{"compound": "C8H10N14O4", "space_group": "P-1", "system": "+2% equibiaxial strain in (001), other strain components zero", "method": "rVV10", "harmonic average of the effective mass of holes over crystal directions [m_e]": 2.707, "ΔE vs. the undeformed cell [meV atom⁻¹]": 0.940, "average in-plane stress (σ_xx + σ_yy)/2 (tensile > 0) [GPa]": 0.703}
{"compound": "V3CoGaTe8", "space_group": "R3m", "method": "DFT-PBEsol", "remark": "doubtful: the cell's symmetry or starting geometry may have kept it from a lower structure", "volume per atom [Å3/atom]": 24}